First-principles data

DFT-PBEsol gives tetragonal ordered In0.5Al0.5P0.75As0.25 [P-4m2] a volume per atom of 23 Å³/atom.

DFT-PBEsol gives NbPtTl [F-43m] a formation enthalpy of -0.1 eV/atom.

DFT-PBEsol predicts that tetragonal Sc3LuS4F4 [I4mm] has an orientationally averaged effective hole mass (harmonic average) of 0.485 mₑ, a modulus of rigidity (Hill average) of 64.25 GPa, an E_Hill of 164.7 GPa, an ω_max(Γ) of the simulation cell of 426.2 cm⁻¹, an energy of mixing ΔE_mix (reference states: ScSF and LuSF, both in space group P4/nmm) of 9.914 meV/atom and a Poisson's ratio (Hill) of 0.282.

DFT-r2SCAN gives Lu2C [P-3m1] a formation enthalpy of -0.5 eV/atom.

HLE16 predicts that tetragonal AlGaCaS4 [P4/nbm] has a mean electronic dielectric constant ε∞ of 4.386, a n∞ (orientational average) of 2.094 and an optical anisotropy Δn (ne − no) of 0.174.

MACE-MPA-0 (machine-learned potential) gives tetragonal TaScP [P4/nmm] an elastic stiffness constant C44 of 70.71 GPa and a Poisson's ratio (Hill) of 0.363.

DFT-r2SCAN gives rhombohedral ZrBi2BaO6 [R-3] (at 1.5 gigapascals) a volume per atom of 17 Å³/atom.

SG4 gives orthorhombic ordered K0.5Rb1.5BrClF2 [Amm2] an orientationally averaged effective hole mass (harmonic average) of 3.019 mₑ.